Relaxed structures from a DFT study of the gas-phase reaction HfCp2Cl2 + Si(OSiH3)3 → HfCp2Cl + SiCl(OSiH3)3; second reactant: a molecular model of an E′ centre, surface modeled: silica

They can include metastable forms and fragments. Learned potentials proposed many of the starting structures.

The products' complex (10 C, 2 Cl, 19 H, 1 Hf, 3 O and 4 Si atoms, doublet), relaxed in ωB97X-D3(BJ):
39
pbc="F F F"
Hf -0.364 1.343 0.695
C -2.673 0.45 1.057
H -2.802 -0.384 1.745
C -2.697 1.821 1.405
H -2.897 2.226 2.397
C -2.433 2.574 0.225
H -2.422 3.66 0.149
C -2.216 1.669 -0.848
H -2.037 1.932 -1.89
C -2.365 0.347 -0.321
H -2.251 -0.582 -0.878
C 1.959 2.278 0.738
H 2.745 1.799 0.156
C 1.057 3.277 0.261
H 1.086 3.759 -0.715
C 0.19 3.605 1.344
H -0.575 4.378 1.337
C 0.532 2.786 2.463
H 0.072 2.812 3.45
C 1.642 1.988 2.079
H 2.122 1.23 2.695
Cl 0.238 -0.88 1.698
Cl 0.772 0.157 -1.477
Si 3.178 -2.008 0.823
H 4.519 -2.538 0.465
H 2.683 -2.716 2.022
H 3.289 -0.55 1.046
O 2.218 -2.324 -0.483
Si 0.977 -1.93 -1.397
O 1.299 -2.314 -2.931
Si 0.375 -2.596 -4.267
H -0.283 -3.921 -4.158
H 1.271 -2.568 -5.446
H -0.66 -1.537 -4.39
O -0.434 -2.566 -0.979
Si -1.115 -3.454 0.245
H -2.197 -2.681 0.887
H -1.711 -4.645 -0.415
H -0.091 -3.899 1.214

The reactants' complex (10 C, 2 Cl, 19 H, 1 Hf, 3 O and 4 Si atoms, doublet), relaxed in ωB97X-D3(BJ):
39
pbc="F F F"
Hf -0.323 -0.676 -0.761
C -1.533 0.386 -2.729
H -1.982 1.365 -2.576
C -2.159 -0.867 -2.463
H -3.177 -1.006 -2.1
C -1.237 -1.886 -2.796
H -1.422 -2.957 -2.735
C -0.021 -1.274 -3.178
H 0.899 -1.783 -3.464
C -0.224 0.136 -3.167
H 0.523 0.887 -3.413
C 0.242 -1.747 1.483
H 0.646 -1.241 2.356
C -1.133 -2.001 1.233
H -1.966 -1.61 1.813
C -1.225 -2.815 0.084
H -2.148 -3.186 -0.359
C 0.102 -3.079 -0.375
H 0.379 -3.69 -1.232
C 1.001 -2.425 0.493
H 2.086 -2.415 0.409
Cl 1.982 0.145 -1.083
Cl -1.965 0.894 0.229
Si -1.605 1.668 3.36
H -1.366 2.013 4.786
H -2.668 0.635 3.3
H -2.029 2.887 2.631
O -0.195 1.068 2.772
Si 0.724 1.111 1.432
O 2.194 0.681 1.972
Si 3.779 0.765 1.548
H 4.028 1.838 0.557
H 4.54 1.063 2.789
H 4.237 -0.544 1.021
O 0.782 2.613 0.822
Si 0.182 3.541 -0.391
H 0.002 2.746 -1.629
H -1.114 4.139 0.008
H 1.167 4.619 -0.65
